Crystal & Space group & Case & Method & Remark & Formation energy [eV/atom] & measured \\
\hline
Y$_{3}$MnAl$_{3}$Pb$_{2}$ & P-62m, no. 189 & - & PBEsol & - & -0.42 & - \\
Cs2LiCoI6 & P-3m1 & - & r2SCAN & - & -1.20 & - \\
Hf$_{3}$Ti$_{3}$Ni$_{4}$Zn$_{2}$ & I4/mmm, no. 139 & I4/mmm order with 100% unlike pairs & r2SCAN & - & -0.29 & - \\
Pb9Sb8S21 & C2/c & - & PET-OMat-S (machine-learned potential) & - & -0.40 & - \\
zinc tungstate & P1, no. 1 & - & WC & doubtful: it includes the strain energy of another functional's geometry & -1.94 & ZnWO4 (monoclinic, P2/c): formation enthalpy = -1230.9 kJ/mol (298 K) \\
TaNb2N3 & R32 & - & PET-MAD-S 1.6 (machine-learned potential) & - & -1.37 & - \\
Ag$_{3}$Cu & Pmmn, no. 59 & - & LDA & doubtful: it includes the strain energy of another functional's geometry & 0.11 & - \\
Pd$_{3}$IrTe$_{6}$ & Cm, no. 8 & - & r2SCAN & doubtful: it includes the strain energy of another functional's geometry & -0.25 & - \\
Fe$_{2}$AsI & R3m, no. 160 & - & PBEsol & - & 0.17 & - \\
Sn$_{3}$Cd$_{4}$S$_{3}$Se$_{4}$ & R3m, no. 160 & - & PBEsol & - & -0.47 & - \\
KBi$_{2}$NbO$_{6}$ & C2/m, no. 12 & - & MS-PBEl & doubtful: it includes the strain energy of another functional's geometry & -1.75 & - \\
Mo$_{3}$Co$_{2}$Cu$_{3}$ & R32, no. 155 & - & MS1 & doubtful: a missing or small moment may come from starting with too little spin, or none & 0.40 & - \\
C$_{6}$H$_{22}$Cl$_{4}$N$_{2}$Sn & P-1, no. 2 & - & rVV10 & - & -0.40 & - \\
Al$_{2}$CsAgO$_{4}$ & P-6m2, no. 187 & - & r2SCAN & - & -2.03 & - \\
Ti3VMoC5 & Cm & - & r2SCAN+SOC & doubtful: it includes the strain energy of another functional's geometry & -0.77 & - \\
NbNi$_{2}$Rh$_{3}$Al$_{2}$ & P3m1, no. 156 & - & PET-OMat-S (machine-learned potential) & - & -0.46 & - \\
Al$_{3}$SbAs$_{2}$ & P-3m1, no. 164 & P3m1 order with 17% unlike pairs & HSE06 & doubtful: it includes the strain energy of another functional's geometry & -0.19 & - \\
Ti$_{2}$VMo$_{2}$ & R-3m, no. 166 & - & vdW-DF3-opt2 & doubtful: it includes the strain energy of another functional's geometry & -0.08 & - \\
Pb2ScNbO6 & C2/m & - & HSE06 & - & -2.40 & - \\
Co$_{6}$CuNi$_{5}$ & Immm, no. 71 & - & r2SCAN & - & 0.01 & - \\
NbPtS$_{2}$Te$_{2}$ & P2/m, no. 10 & - & rev-vdW-DF2 & - & -0.49 & - \\
SnSiO4 & F-43m & - & PBEsol & - & -2.01 & - \\
Hf6CO2 & P-31m & - & r2SCAN & doubtful & -1.47 & - \\
CoSnAl$_{2}$ & Cmcm, no. 63 & - & MACE-MPA-0 (machine-learned potential) & - & -0.21 & - \\